RPBE//rev-vdW-DF2 gives H2O* → OH* + H*, Rh(111), 2.5 Me-amd nm⁻² precoverage (1.57 nm² cell, Me-amd: N,N'-dimethylacetamidinate) (remark: it binds differently on the clean surface; the clean surface's cell may differ in width) an energy of the transition state less that on the clean surface, both relative to the gas of 0.16 eV.